{"compound": "wurtzite zinc oxide", "space_group": "P63mc", "system": "Li_{i}-Cu_{Zn} pair, charge 0, atom: Li with 4 O at 1.86 to 2.17 Å, 1 Cu at 2.20 Å and 3 Zn at 2.44 to 2.61 Å, part of the defect", "method": "r2SCAN", "net Bader charge on Li in the ground state [e]": 0.83}